DFT results

formula & symmetry & theory & remark & E_mix (ref. Li2MgCoN2 and Li2CdCoN2, both R3m) [meV per atom] \\
\hline
ordered Li2Mg0.5Cd0.5CoN2 & #6 & HSE06 & not the ground state; doubtful: the cell and its end members may not have kept one structure & -152.5 \\